{"compound": "MgZn2N2", "space_group": "C2/c", "system": "ion: Zn, by: vacancy, directions: 3", "method": "r²SCAN (on a learned potential's structures, which DFT didn't relax again where its forces were small, with any size correction from that potential's own relaxations)", "Em (Zn vacancy, 3D) [eV]": 0.62}